compound  space group  case  functional  remark  electron effective mass m* [m₀]  lab value
BiBa4I5  Immm  +3.38% shear deformation between [010] and [001]  PBEsol  -  0.39  -
La2STeH2  P-3m1  -  PBEsol+D3(BJ)  -  0.35  -
SnAlO3  P-31m  -  AM05  -  0.31  -
CaNaAuGeS4  C2  -  mBEEF  doubtful  0.69  -
C10H6Ga2F4N4  C2/m  uniaxial [001] strain of +3%, laterally clamped  HSE06+D3(BJ)  -  3.15  -
orthorhombic TaLaO4  -  +1.5% shear deformation between [001] and [100]  PBEsol  -  1.47  -
Fr3HBr2  P-3m1  -  HLE17  -  0.55  -
CuBaSeF  P4/nmm  cell parameters taken from SrCuSeF  LDA  -  0.43  -
Mg3Cd2S3Se2  Imm2  -0.8% biaxial strain parallel to (010)  BEEF-vdW  -  0.20  -
layered perovskite Nb2Sr2O7  Cmc21  (001) in-plane biaxial strain of -4.5%, no out-of-plane cell relaxation  PBEsol  -  1.12  -
HgBe3Te4  P-43m  -  HSE06  -  0.17  -
Al2YLaO6  Imm2  P = 9 GPa  PBEsol  -  0.73  -
BaCu2Se2  Pnma  +1.2% biaxial strain in the (001) plane  PBEsol  -  0.13  -
alpha-KrF2  I4/mmm  at 4 GPa  rVV10  -  0.83  -
Zn2BaCs2Te4  C2/m  -  PBEsol+U  doubtful  0.44  -
Ta2O5  C2/m  -2.25% biaxial strain parallel to (010)  WC  -  0.66  -
C5FeO5  C2/c  P = 2 GPa  r2SCAN+D3(BJ)  doubtful: two programs disagree under rVV10  3.51  -
InHgCsF6  P312  -  PBEsol  -  0.73  -
dimorphite (As4S3)  Pnma  at 1 GPa  N12  -  0.96  -
BeCd3S2Te2  Pm  +0.75% biaxial strain parallel to (001)  r2SCAN  -  0.16  -
PtHfSr2O6  C2/m  P = 10 GPa  r2SCAN  doubtful  0.48  -
Al5PSb4  R3m  +1% biaxial strain parallel to (0001)  HSE06  -  0.17  -
Al4CO4  Cmc21  -  HSE06  -  0.39  -
ZnCu2SiTe3S  Pc  -  r2SCAN  -  0.15  -
beta-cristobalite SiO2  I-42d  +4.5% shear deformation between [100] and [001]  GLLB-SC  -  0.60  SiO2 (amorphous): electron mass = 0.5 m_e (film, tunnelling effective mass, thermally grown thin oxide, Fowler-Nordheim tunnelling)
ZnSr2O2Cl2  C2/m  -  rev-vdW-DF2  -  0.42  -
KBa2BiO5  Immm  -1.5% biaxial strain in the (010) plane, other dimensions held  r2SCAN  -  0.78  -
Bi2PtCs2  Cmcm  cell parameters taken from Cs2PtSb2  r2SCAN  -  0.25  -
NbAg3O4  I-42m  -  HSE06  -  0.59  -
Zn5CdSe4Te2  P31m  -0.8% biaxial strain parallel to (0001)  LDA  -  0.08  -
C4H12Br6O4Ta2  P-1  P = 1.5 GPa  rev-vdW-DF2  doubtful  4.31  -
SnCdO2  Pmm2  P = 8 GPa  HISS  -  0.28  -